- NaEuBO3 (space group C2/m, No. 12): GGA-PBEsol f-electron excitation energy to the unoccupied bands in the Hubbard-I approximation 2.6 eV
- Ca3Fe2O5Br2 (space group Cmmm, No. 65): r²SCAN linear response, Monte Carlo Néel temperature from linear-response theory 634 K
- Ti2AlB2 (space group Cmmm, No. 65): r²SCAN net magnetic moment μ 0.00 μB/atom
- Rb3VO4 (space group I-42m): HSE calculated minimum direct energy gap 5.19 eV
- Nb4FeSi (space group P4/mcc, No. 124): r²SCAN net magnetic moment μ 0.00 μB/atom
- CsAg2FeF6 (space group F-43m, No. 216): r²SCAN+U formation energy per atom -2.11 eV/atom
- manganese(II) hexafluoroarsenate (space group R-3, No. 148): r²SCAN+U calculated minimum direct energy gap 4.25 eV
- vanadium tetrafluoride (space group P21/c, No. 14): r²SCAN+rVV10 net magnetic moment μ 0.00 μB/atom
- ZnAl3ZrN5 (space group R3m, No. 160): r²SCAN formation energy per atom -1.41 eV/atom
- Mg2Hf2Ta2O11 (space group C2/m, No. 12), spin polarization neglected: GGA-PBE formation energy per atom -3.05 eV/atom
- Ni3Pd3In2Si (space group P-62m, No. 189): r²SCAN formation energy per atom -0.39 eV/atom
- Tb2Mn2O7 (space group Fd-3m): r²SCAN+U (remark: 4f moments left out) net magnetic moment μ 0.55 μB/atom